r2SCAN+U+rVV10 run on Fr3Co2Cl8 (R-3m) finished: E_form = -1.54 eV per atom
r2SCAN+U run on Ba2NpO5 (C2/c, No. 15) finished: average volume per atom = 18.0 Å³/atom
r2SCAN+U run on Ca3LaMn2Ir2O12 (P1, No. 1) finished: per-atom electron population of the occupied La(5d) states = 1.2, mean energy of the filled lanthanum 5d states measured from the Fermi level = -4.46 eV, per-atom electron population of the occupied La(4f) states = 0.2, mean energy of the filled lanthanum 4f states measured from the Fermi level = -3.26 eV, per-atom electron population of the occupied Mn(3d) states = 4.9, mean energy of the filled manganese 3d states measured from the Fermi level = -4.26 eV
r2SCAN+rVV10 run on C16H28N2NiO10S4 (P-1) finished: E_form = -0.48 eV per atom
DFT-r2SCAN run on kalsilite (KAlSiO4) (P6_3, No. 173) finished: EFG V_zz (K) = -1.17 ×10²¹ V/m², K-site field-gradient asymmetry parameter = 0.00, magnitude of the K quadrupole coupling constant = 1.71 MHz, max. NQR freq. (K) = 0.856 MHz, EFG V_zz (Al) = 0.40 ×10²¹ V/m², Al-site field-gradient asymmetry parameter = 0.00
DFT-r2SCAN run on ordered Mg1.5Zn0.5Ag (Cmmm, No. 65) finished: Fermi-level density of states = 0.26 per eV per atom
r2SCAN+rVV10 run on C8H12CdN8O4 (P2_1/c, No. 14) finished: average Bader volume per Cd atom = 15.1 Å3, average Bader volume per C atom = 9.7 Å3, average Bader volume per O atom = 17.2 Å3, average Bader volume per N atom = 13.8 Å3, average Bader volume per H atom = 3.4 Å3
DFT-r2SCAN run on La2Ni3Ga (P6_3/mmc, No. 194) finished: Fermi-level density of states = 0.80 per eV per atom
r2SCAN shifted to the HSE06 gap run on HoMoO4Cl (C2/m, No. 12) (remark: 4f levels left out) finished: direct-transition absorption onset at α = 1 × 10⁴ cm⁻¹ = 4.41 eV, theoretical excess of the optical onset over the energy gap = 0.63 eV, direct-transition absorption onset at α = 10 × 10⁴ cm⁻¹ = 5.04 eV, direct contribution to the absorption coefficient at 589 nm = 0.00 per μm, ideal PCE at 0.5 μm absorber thickness (direct transitions only) = 0.0 %
DFT-r2SCAN run on Li4Dy3ScS8 (R-3m, No. 166) finished: electron effective mass for density of states calculations = 0.63 m0, conduction band effective density of states N_c at room temperature = 1.3e+19 per cm³, spacing of the two lowest CBs = 0.06 eV, hole effective mass m_p* = 0.95 m0, hole density-of-states effective mass = 2.8 m0, effective valence band density of states (300 K) = 1.2e+20 per cm³
DFT-HSE06 run on Al2SnO(BO3)2 (R32, No. 155) finished: theoretical E_gap = 5.06 eV
r2SCAN+rVV10 run on C6H5N5 (Cc, No. 9) finished: per-atom electron population of the occupied C(2p) states = 2.8, mean energy of the filled carbon 2p states measured from the valence band edge = -4.82 eV, per-atom electron population of the occupied H(1s) states = 0.7, mean energy of the filled hydrogen 1s states measured from the valence band edge = -5.89 eV, per-atom electron population of the occupied N(2p) states = 3.4, mean energy of the filled nitrogen 2p states measured from the valence band edge = -3.61 eV